DFT results

MACE-MPA-0 (machine-learned potential) predicts that monoclinic SnGe7Si4 (space group #8) has a GH of 39.91 GPa and a Hill-averaged Young's modulus of 101.3 GPa.